First-principles data

formula & symmetry & theory & calculated density [g/cc] & decomposition energy ΔE$_{d}$ (compound minus competing phases) [meV per atom] & atomization energy per atom [eV atom⁻¹] & density of states at the Fermi energy [per eV per atom] \\
\hline
FeCoSi$_{2}$ & #4 & r2SCAN & 6.63 & -12 & 5.08 & 0.14 \\
LuScMg$_{4}$Rh$_{4}$ & #123 & r2SCAN & 7.07 & 8 & 4.37 & 0.35 \\